Simulation summary

We ran r²SCAN on HSE06 geometries on an Al_Hf-Nb_Hf pair in monoclinic HfO2 in P2_1/c, monoclinic (charge -1, spin 1/2, about C1 symmetry, nucleus: Hf with 7 O at 2.04 to 2.26 Å, 3.47 Å from the atom with the most spin) (remark: hardly checked against measurements for such a metal; the isotropic part lacks core polarization) and found that its isotropic ¹⁷⁷Hf hyperfine coupling a is 6.10 MHz and its axial ¹⁷⁷Hf hyperfine coupling b (A∥ = a + 2b) is -0.18 MHz.